[PBEsol] Ag5Al3 (C2/m), (100) face, 9.2 Å thick film: workfunction = 4.4 eV
[HSE06] Sr2LaTe3 (P-3m1), (11-20) face, 9.2 Å thick film (remark: doubtful): workfunction = 2.7 eV